the reaction Ta(NH)F4* → TaNF4* + H* on N-terminated ε-TaN(10-11) was studied in harmonic transition-state theory on optB88-vdW//rev-vdW-DF2 (remark: the same calculation in rev-vdW-DF2 missed its lab check on barriers), where its log10 kf(200 °C) in s⁻¹ equals 4.8, its log10 kf(300 °C) in s⁻¹ equals 6.4, its log10 kf(400 °C) in s⁻¹ equals 7.5 and its log10(k_rev/s⁻¹) at 300 °C, per site at unit coverages equals -3.1. Within harmonic transition-state theory on RPBE//rev-vdW-DF2, Ti(NH)Cl(ads) → Ti(NH)(ads) + Cl(ads) on TiN(100) with mixed N/Ti termination is found to have a log10 kf(200 °C) in s⁻¹ of -2.6, a log10 kf(300 °C) in s⁻¹ of 0.1, a log10 kf(400 °C) in s⁻¹ of 2.0 and a log10(k_rev/s⁻¹) at 300 °C, per site at unit coverages of 11.5. WO₂Cl₂* + SiCl₃* → WO₂Cl* + SiCl₄* on tetragonal WSi₂(112) (Si termination) was studied in harmonic transition-state theory on RPBE//rev-vdW-DF2 (remark: a lower path, on which other bonds change too, may exist; a much lower path may exist; further bonds break past the saddle), where its log10 of the site-normalized forward rate constant in s⁻¹ at unit coverages, 200 °C equals -2.8, its log10 of the site-normalized forward rate constant in s⁻¹ at unit coverages, 300 °C equals 0.1, its log10 of the site-normalized forward rate constant in s⁻¹ at unit coverages, 400 °C equals 2.1 and its log10(k_rev/s⁻¹) at 300 °C, per site at unit coverages equals 2.8. the reaction CH3C(C)C(C)CH3* + O* → CH3C(C)C(C)CH2* + OH* on Ru(10-11) was studied in harmonic transition-state theory on r2SCAN+rVV10//rev-vdW-DF2 (remark: the same calculation in rev-vdW-DF2 missed its lab check on barriers), where its log10 of the site-normalized forward rate constant in s⁻¹ at unit coverages, 200 °C equals 1.5, its log10 of the site-normalized forward rate constant in s⁻¹ at unit coverages, 300 °C equals 3.4, its log10 of the site-normalized forward rate constant in s⁻¹ at unit coverages, 400 °C equals 4.7 and its log10(k_rev/s⁻¹) at 300 °C, per site at unit coverages equals 8.8. the reaction Ir(EtCp)(cod)* → Ir(EtCp)* + cod* on Ir(111) (cod: 1,5-cyclooctadiene) was studied in harmonic transition-state theory on optB88-vdW//rev-vdW-DF2 (remark: the same calculation in rev-vdW-DF2 missed its lab check on barriers; DFT didn't follow the whole path), where its log10 kf(200 °C) in s⁻¹ equals -3.1, its log10 kf(300 °C) in s⁻¹ equals -0.2, its log10 kf(400 °C) in s⁻¹ equals 1.8, its log10(k_rev/s⁻¹) at 300 °C, per site at unit coverages equals -18.4 and its log10 of the reactive sticking coefficient at 300 °C equals -5.9. the reaction ZnCl* → Zn* + Cl* on Mo(110) was studied in harmonic transition-state theory on optB88-vdW//rev-vdW-DF2 (remark: the same calculation in rev-vdW-DF2 missed its lab check on barriers), where its log10 kf(200 °C) in s⁻¹ equals 12.0, its log10 kf(300 °C) in s⁻¹ equals 12.1, its log10 kf(400 °C) in s⁻¹ equals 12.2 and its log10(k_rev/s⁻¹) at 300 °C, per site at unit coverages equals 7.4. the reaction Al(CH3CH(CH2)CH3)* + H* → Al* + CH3CH(CH3)CH3* on Al-terminated Al3Ti(110) was studied in harmonic transition-state theory on rev-vdW-DF2 (remark: this method missed its lab check on barriers), where its log10 of the site-normalized forward rate constant in s⁻¹ at unit coverages, 200 °C equals -5.2, its log10 of the site-normalized forward rate constant in s⁻¹ at unit coverages, 300 °C equals -1.9, its log10 of the site-normalized forward rate constant in s⁻¹ at unit coverages, 400 °C equals 0.3 and its log10(k_rev/s⁻¹) at 300 °C, per site at unit coverages equals -2.5. Within harmonic transition-state theory on r2SCAN+rVV10//rev-vdW-DF2, the dissociation of SiHN(C(CH₃)(NCH₃))(CH₃)* into SiN(C(CH₃)(NCH₃))(CH₃)* and H* on Cu(111) (remark: the same calculation in rev-vdW-DF2 missed its lab check on barriers) is found to have a log10 kf(200 °C) in s⁻¹ of 9.5, a log10 kf(300 °C) in s⁻¹ of 10.1, a log10 kf(400 °C) in s⁻¹ of 10.6 and a log10(k_rev/s⁻¹) at 300 °C, per site at unit coverages of 9.3. Within harmonic transition-state theory on RPBE//rev-vdW-DF2, the dissociation of adsorbed cyclo[C(CH₂CH₃)(SiCl₂)CHCHCHCH] into adsorbed EtCp and SiCl₂ on the Ni-terminated δ-Ni₂Si(100) surface (lattice parameters b < a < c) is found to have a log10 kf(200 °C) in s⁻¹ of 4.3, a log10 kf(300 °C) in s⁻¹ of 6.1, a log10 kf(400 °C) in s⁻¹ of 7.4 and a log10(k_rev/s⁻¹) at 300 °C, per site at unit coverages of 3.3. MoO₂(NH₂)Cl₂* → MoO₂(NH)Cl₂* + H* on the Mo/N-terminated β-Mo₂N(001) surface was studied in harmonic transition-state theory on rev-vdW-DF2 (remark: this method missed its lab check on barriers), where its log10 kf(200 °C) in s⁻¹ equals -1.9, its log10 kf(300 °C) in s⁻¹ equals 0.9, its log10 kf(400 °C) in s⁻¹ equals 2.8 and its log10(k_rev/s⁻¹) at 300 °C, per site at unit coverages equals 2.7. Within harmonic transition-state theory on r2SCAN+rVV10//rev-vdW-DF2, the CoCl₂* + SiI₃* → CoCl* + SiClI₃* step on the (111) surface of CoSi₂ with Si termination (remark: the same calculation in rev-vdW-DF2 missed its lab check on barriers; further bonds break past the saddle) is found to have a log10 of the site-normalized forward rate constant in s⁻¹ at unit coverages, 200 °C of 0.3, a log10 of the site-normalized forward rate constant in s⁻¹ at unit coverages, 300 °C of 2.5, a log10 of the site-normalized forward rate constant in s⁻¹ at unit coverages, 400 °C of 4.2 and a log10(k_rev/s⁻¹) at 300 °C, per site at unit coverages of 13.1. Within harmonic transition-state theory on optB88-vdW//rev-vdW-DF2, CH₃I(ads) → CH₃(ads) + I(ads) on NiSi(111) with mixed Ni/Si termination (remark: the same calculation in rev-vdW-DF2 missed its lab check on barriers) is found to have a log10 kf(200 °C) in s⁻¹ of 6.1, a log10 kf(300 °C) in s⁻¹ of 7.2, a log10 kf(400 °C) in s⁻¹ of 8.0, a log10(k_rev/s⁻¹) at 300 °C, per site at unit coverages of -11.6 and a log10 of the reactive sticking coefficient at 300 °C of -2.5. F atom transfer from adsorbed Al(C₂H₅)₂F to the Al-terminated RuAl(100) surface, leaving Al(C₂H₅)₂* was studied in harmonic transition-state theory on rev-vdW-DF2 (remark: this method missed its lab check on barriers), where its log10 kf(200 °C) in s⁻¹ equals 3.0, its log10 kf(300 °C) in s⁻¹ equals 4.9, its log10 kf(400 °C) in s⁻¹ equals 6.2, its log10(k_rev/s⁻¹) at 300 °C, per site at unit coverages equals 10.8 and its log10 of the reactive sticking coefficient at 300 °C equals 0.0. the reaction Ni(tmeda)Cl2* → Ni(tmeda)Cl* + Cl* on Al/Ni-terminated NiAl(110) (tmeda: tetramethylethylenediamine) was studied in harmonic transition-state theory on optB88-vdW//rev-vdW-DF2 (remark: the same calculation in rev-vdW-DF2 missed its lab check on barriers; further bonds break past the saddle), where its log10 kf(200 °C) in s⁻¹ equals 10.2, its log10 kf(300 °C) in s⁻¹ equals 10.7, its log10 kf(400 °C) in s⁻¹ equals 11.0, its log10(k_rev/s⁻¹) at 300 °C, per site at unit coverages equals 3.3 and its log10 of the reactive sticking coefficient at 300 °C equals 0.0. Within harmonic transition-state theory on RPBE//rev-vdW-DF2, the reaction RhCl(PF3)2* + H* → Rh(PF3)2* + HCl* on Rh(211) (remark: a bond is so stretched that an adsorbate may be little more than its pieces; freeing the products takes more than this barrier; the barrier may be far too high, as the path may not begin at the reactant's lowest pose; probably too high; only an estimate, as no saddle converged; a reactant or product has no intact minimum) is found to have a log10 of the site-normalized forward rate constant in s⁻¹ at unit coverages, 200 °C of 4.5, a log10 of the site-normalized forward rate constant in s⁻¹ at unit coverages, 300 °C of 6.3 and a log10 of the site-normalized forward rate constant in s⁻¹ at unit coverages, 400 °C of 7.6. Within harmonic transition-state theory on optB88-vdW//rev-vdW-DF2, the reaction Rh(Me-amd)(CO)* → Rh(Me-amd)* + CO* on Al/Rh-terminated RhAl(110) (Me-amd: N,N'-dimethylacetamidinate) (remark: the same calculation in rev-vdW-DF2 missed its lab check on barriers) is found to have a log10 kf(200 °C) in s⁻¹ of 4.7, a log10 kf(300 °C) in s⁻¹ of 6.2, a log10 kf(400 °C) in s⁻¹ of 7.2 and a log10(k_rev/s⁻¹) at 300 °C, per site at unit coverages of 10.4. Within harmonic transition-state theory on optB88-vdW//rev-vdW-DF2, the surface reaction Al(N(CH₃)₂)(CH₃O)(ads) → Al(N(CH₃)₂)(ads) + CH₃O(ads) on the Al termination of Al₃Ta(110) (remark: the same calculation in rev-vdW-DF2 missed its lab check on barriers) is found to have a log10 kf(200 °C) in s⁻¹ of 6.2, a log10 kf(300 °C) in s⁻¹ of 7.3, a log10 kf(400 °C) in s⁻¹ of 8.0 and a log10(k_rev/s⁻¹) at 300 °C, per site at unit coverages of 11.9. SiF₂CH₃(ads) → SiFCH₃(ads) + F(ads) on CoSi(100) with mixed Co/Si termination was studied in harmonic transition-state theory on r2SCAN+rVV10//rev-vdW-DF2 (remark: the same calculation in rev-vdW-DF2 missed its lab check on barriers; no saddle was found on the path; the slab's lower magnetic state isn't used), where its log10 kf(200 °C) in s⁻¹ equals 8.7, its log10 kf(300 °C) in s⁻¹ equals 9.7 and its log10 kf(400 °C) in s⁻¹ equals 10.4. Within harmonic transition-state theory on rev-vdW-DF2, Cl atom transfer from adsorbed SiClI₃ to the Si-terminated NbSi₂(101̄2) surface, leaving SiI₃* (remark: this method missed its lab check on barriers; the path may rise further; only an estimate, as no saddle converged) is found to have a log10 kf(200 °C) in s⁻¹ of 11.1, a log10 kf(300 °C) in s⁻¹ of 11.4, a log10 kf(400 °C) in s⁻¹ of 11.5, a log10(k_rev/s⁻¹) at 300 °C, per site at unit coverages of -1.3 and a log10 of the reactive sticking coefficient at 300 °C of 0.0. the reaction CH3C(CH2)CH3* → CH3C(CH2)CH2* + H* on W(110) was studied in harmonic transition-state theory on optB88-vdW//rev-vdW-DF2 (remark: the same calculation in rev-vdW-DF2 missed its lab check on barriers), where its log10 kf(200 °C) in s⁻¹ equals 7.9, its log10 kf(300 °C) in s⁻¹ equals 8.9, its log10 kf(400 °C) in s⁻¹ equals 9.5, its log10(k_rev/s⁻¹) at 300 °C, per site at unit coverages equals 1.6 and its log10 of the reactive sticking coefficient at 300 °C equals 0.0. CHNCH* → HCN* + CH* on Al/Ir-terminated IrAl(110) was studied in harmonic transition-state theory on r2SCAN+rVV10//rev-vdW-DF2 (remark: the same calculation in rev-vdW-DF2 missed its lab check on barriers), where its log10 kf(200 °C) in s⁻¹ equals -2.0, its log10 kf(300 °C) in s⁻¹ equals 0.6, its log10 kf(400 °C) in s⁻¹ equals 2.5 and its log10(k_rev/s⁻¹) at 300 °C, per site at unit coverages equals 1.8. the reaction SiClN(CH3)2* → SiN(CH3)2* + Cl* on Si-terminated TaSi2(10-12) was studied in harmonic transition-state theory on r2SCAN+rVV10//rev-vdW-DF2 (remark: the same calculation in rev-vdW-DF2 missed its lab check on barriers), where its log10 kf(200 °C) in s⁻¹ equals 4.8, its log10 kf(300 °C) in s⁻¹ equals 6.4, its log10 kf(400 °C) in s⁻¹ equals 7.4 and its log10(k_rev/s⁻¹) at 300 °C, per site at unit coverages equals 3.4. Within harmonic transition-state theory on rev-vdW-DF2, the reaction CH* → C* + H* on Si-terminated HfSi(210) (axes b < c < a) (remark: this method missed its lab check on barriers) is found to have a log10 kf(200 °C) in s⁻¹ of -3.8, a log10 kf(300 °C) in s⁻¹ of -0.9 and a log10 kf(400 °C) in s⁻¹ of 1.2. *Al(CH₃CH(CH₂)CH₃)3Cl → *Al(CH₃CH(CH₂)CH₃)2Cl + *CH₃CH(CH₂)CH₃ on CoAl(110) (Al/Co termination) was studied in harmonic transition-state theory on RPBE//rev-vdW-DF2 (remark: an earlier saddle may be higher), where its log10 kf(200 °C) in s⁻¹ equals 10.9, its log10 kf(300 °C) in s⁻¹ equals 11.3, its log10 kf(400 °C) in s⁻¹ equals 11.5 and its log10(k_rev/s⁻¹) at 300 °C, per site at unit coverages equals 1.9. Within harmonic transition-state theory on rev-vdW-DF2, Sc(C₂H₄)Br₂* → ScBr₂* + C₂H₄* on Al/Sc-terminated Al₃Sc(111) (remark: this method missed its lab check on barriers) is found to have a log10 kf(200 °C) in s⁻¹ of 8.8, a log10 kf(300 °C) in s⁻¹ of 9.8, a log10 kf(400 °C) in s⁻¹ of 10.5 and a log10(k_rev/s⁻¹) at 300 °C, per site at unit coverages of 10.2. Within harmonic transition-state theory on optB88-vdW//rev-vdW-DF2, TiCl₃(ads) → TiCl₂(ads) + Cl(ads) on TiSi₂(111) (C54 phase, Si termination, Si precoverage 13.2 nm⁻²) (periodic surface cell of 1.36 square nanometres) (remark: the same calculation in rev-vdW-DF2 missed its lab check on clean surfaces' barriers; the search may have missed a lower arrangement of the layer) is found to have a log10 kf(200 °C) in s⁻¹ of 4.9, a log10 kf(300 °C) in s⁻¹ of 6.1 and a log10 kf(400 °C) in s⁻¹ of 7.0. Within harmonic transition-state theory on RPBE//rev-vdW-DF2, SiClN(CH₃)₂_ad → N(CH₃)₂_ad + SiCl_ad on ZrSi₂(021) (Si-term., c < a < b) is found to have a log10 kf(200 °C) in s⁻¹ of 9.4, a log10 kf(300 °C) in s⁻¹ of 10.1, a log10 kf(400 °C) in s⁻¹ of 10.6 and a log10(k_rev/s⁻¹) at 300 °C, per site at unit coverages of 2.7. the reaction SiBr3* → SiBr2* + Br* on Si-terminated Mo3Si(110) was studied in harmonic transition-state theory on RPBE//rev-vdW-DF2, where its log10 kf(200 °C) in s⁻¹ equals 10.4, its log10 kf(300 °C) in s⁻¹ equals 10.8, its log10 kf(400 °C) in s⁻¹ equals 11.1 and its log10(k_rev/s⁻¹) at 300 °C, per site at unit coverages equals 10.5. the reaction SiH4* + Cl* → SiH3* + HCl* on Sc/Si-terminated ScSi(010) (axes c < a < b) was studied in harmonic transition-state theory on r2SCAN+rVV10//rev-vdW-DF2 (remark: the same calculation in rev-vdW-DF2 missed its lab check on barriers; the program warned about an electronic state; freeing the products takes more than this barrier; probably too high; no saddle, and the path may rise further; a reactant or product has no intact minimum), where its log10 of the site-normalized forward rate constant in s⁻¹ at unit coverages, 200 °C equals -12.9, its log10 of the site-normalized forward rate constant in s⁻¹ at unit coverages, 300 °C equals -8.1 and its log10 of the site-normalized forward rate constant in s⁻¹ at unit coverages, 400 °C equals -4.8. Within harmonic transition-state theory on rev-vdW-DF2, dissociation of adsorbed CH₂NH into adsorbed CHNH and an adsorbed H atom on Si-terminated PtSi(011) (axes b < a < c) (remark: this method missed its lab check on barriers) is found to have a log10 kf(200 °C) in s⁻¹ of 1.7, a log10 kf(300 °C) in s⁻¹ of 3.6, a log10 kf(400 °C) in s⁻¹ of 5.0, a log10(k_rev/s⁻¹) at 300 °C, per site at unit coverages of 6.4 and a log10 of the reactive sticking coefficient at 300 °C of 0.0. Within harmonic transition-state theory on optB88-vdW//rev-vdW-DF2, the reaction CH3CH2CH2CH3* → CH3CH2CH2CH2* + H* on Ru/Si-terminated CsCl-type RuSi(110) (remark: the same calculation in rev-vdW-DF2 missed its lab check on barriers) is found to have a log10 kf(200 °C) in s⁻¹ of 1.0, a log10 kf(300 °C) in s⁻¹ of 2.9, a log10 kf(400 °C) in s⁻¹ of 4.2, a log10(k_rev/s⁻¹) at 300 °C, per site at unit coverages of 7.8 and a log10 of the reactive sticking coefficient at 300 °C of -8.5.